With r2SCAN, we obtain for Sn<sub>2</sub>MgAgSe<sub>4</sub> (space group P2/m) a reflectance (450 nm) of 42 %, a reflectance (550 nm) of 35 %, a reflectance (633 nm) of 34 % and a reflectance (650 nm) of 34 %.
Calculations on PdLa<sub>4</sub>Se<sub>2</sub>S (space group P2/m) with r2SCAN+rVV10 yield an electrons per atom (filled shells, Se 4p) of 4.4, a band centre from the Fermi level (filled shells, Se 4p) of -4.20 eV, an electrons per atom (filled shells, S 3p) of 4.5 and a band centre from the Fermi level (filled shells, S 3p) of -4.45 eV.
With r2SCAN, we obtain for CoP<sub>2</sub> (space group P2<sub>1</sub>/c) an elastic constant (C44) of 131 GPa, an elastic constant (C55) of 108 GPa, an elastic constant (C66) of 158 GPa, an elastic constant (C15) of 26.5 GPa, an elastic constant (C25) of -10.0 GPa and an elastic constant (C35) of -61.8 GPa.
With r2SCAN+rVV10, we obtain for SnC<sub>5</sub>ONH<sub>4</sub>SCl (space group P-1) an energy above hull of 376 meV/atom, a cohesive energy of 4.72 eV/atom, a density of 2.47 g/cm³ and a formation energy with spin-orbit coupling of -0.190 eV/atom.
With r2SCAN+U shifted to the HSE06 gap, we obtain for MoSrF<sub>7</sub> (space group P2<sub>1</sub>) a refractive index at long wavelengths of 1.67, an electronic permittivity of 2.80, a refractive index at 589 nm of 1.71, a birefringence at long wavelengths of 0.029, a birefringence at 589 nm of 0.032 and an onset of direct absorption at 1 per μm of 2.27 eV.
Calculations on Cu<sub>2</sub>Ag<sub>2</sub>Cl<sub>5</sub> (space group P2<sub>1</sub>/m) with r2SCAN+rVV10 shifted to the HSE06 gap yield a calculated onset above band gap of 0.10 eV and an onset of direct absorption at 10 per μm of 1.60 eV.
Calculations on Sc<sub>2</sub>Na<sub>3</sub>SbTe<sub>6</sub> (space group C2/m) with r2SCAN+rVV10 yield a nearest neighbours (Sc–Te) of 2.95 Å, a nearest neighbours (Sb–Te) of 3.03 Å and a nearest neighbours (Na–Te) of 3.16 Å.
With r2SCAN, we obtain for LuBiO3 (space group C2/c) an elastic constant (C46) of 13.7 GPa.
With r2SCAN+rVV10, we obtain for Bi<sub>3</sub>In<sub>2</sub> (space group P1) a states at the Fermi level of 0.48 per eV per atom.
Calculations on Y3ZrAl8 (space group R3m) with r2SCAN yield an interband ε2 (3 eV) of 16 and an interband ε2 (5 eV) of 8.3.
With r2SCAN+rVV10, we obtain for C<sub>15</sub>H<sub>14</sub>N<sub>2</sub>O (space group P-1) a hole mass (at 6° from b) of 4.8 m_e and a hole mass (at 6° from c) of 14 m_e.
Calculations on VScCsI<sub>6</sub> (space group P312) with r2SCAN+U+rVV10 yield a volume of 45.1 Å³ per atom.
Calculations on IrRu<sub>3</sub>La<sub>8</sub> (space group Cm) with r2SCAN yield a mean Bader charge (La) of 0.92 e, a mean Bader charge (Ru) of -1.78 e and a mean Bader charge (Ir) of -2.04 e.
Calculations on GaScZn<sub>3</sub>BaO<sub>7</sub> (space group P6<sub>3</sub>mc) with HSE06 yield a calculated least direct gap of 4.15 eV and a calculated band gap with spin-orbit coupling of 4.14 eV.
With HSE06, we obtain for NdPS<sub>4</sub> (space group I4<sub>1</sub>/acd) (remark: 4f levels left out) a calculated band gap of 3.30 eV.
With r2SCAN, we obtain for OsNa<sub>2</sub>Rb<sub>2</sub>O<sub>6</sub> (space group C2/m) an electron mass (along a) of 1.4 m_e, an electron mass (along b) of 1.6 m_e and an electron mass (normal to the ab plane) of 2.8 m_e.
Calculations on Ba2PdScO6 (space group Fm-3m) with r2SCAN yield a bulk modulus of 150 GPa.
With r2SCAN, we obtain for cubic BaSnF₆ (barium hexafluorostannate) (space group Fm3̄m) an electron density of states mass of 0.73 m_e, an effective density of conduction states at 300 K of 1.6e+19 per cm³, a distance to the next conduction band of 3.01 eV, a hole mass of 14 m_e, a hole density of states mass of 36 m_e and an effective density of valence states at 300 K of 5.3e+21 per cm³.
Calculations on ZnAu<sub>8</sub>Ag<sub>2</sub> (space group C2/m) with r2SCAN yield an energy of formation of -0.08 eV per atom.
Calculations on BaPdSeO6 (space group P312) with r2SCAN yield a hole mass (in the ab plane) of 3.4 m_e and a hole mass (along c) of 6.5 m_e.
Calculations on triclinic VRbH₂Cl₈ (space group P-1) with HSE06 yield a calculated least direct gap of 2.02 eV and a calculated band gap with spin-orbit coupling of 1.95 eV.
Calculations on Ga<sub>2</sub>Ca<sub>6</sub>O (space group P2<sub>1</sub>/c) with HSE06 yield a sizes of the largest moments within atomic spheres (Ga) of 0.19 μB.
Calculations on Np2PON (space group P3m1) with HSE06 yield a calculated least direct gap of 1.52 eV.
With r2SCAN+U, we obtain for TaCr<sub>2</sub>BiO<sub>8</sub> (space group Cmmm) a mean spins with what they induce (Cr) of 3 μB.